Computed values

* non-crystalline SiO₂ carrying 4.1 Si-CH₃ terminations per nm² of surface, C atom (in a molecule with no bond to the surface; bonded to 3 H and Hf) of intact adsorbed Hf(MeCp)2Me(OMe), 0.69 nm⁻² coverage: r2SCAN+rVV10 (remark: one small patch, and a learned potential made the glass) min. C-H bond distance 1.09 Å, longest C–H bond length 1.10 Å, bond length d(C-Hf) 2.25 Å, height along the surface normal, measured from the adsorbate-free slab's topmost heavy atom 4.6 Å